DFT results

1. La2Ag4InAl3 (space group P-4m2): r²SCAN (remark: metallic, and in good metals electrons carry most of the heat) B/G 2.58, longitudinal speed of sound 4.21 km/s, transverse acoustic velocity 2.13 km/s, Debye-averaged speed of sound 2.39 km/s, Debye temperature 253 K, glass limit of κ_lat 0.60 W/(m·K)
2. La2RuB10 (space group Pbam, orthorhombic): r²SCAN (remark: metallic, and in good metals electrons carry most of the heat) B/G 1.28, longitudinal speed of sound 8.18 km/s, transverse acoustic velocity 5.06 km/s, Debye-averaged speed of sound 5.58 km/s, Debye temperature 749 K, glass limit of κ_lat 2.1 W/(m·K)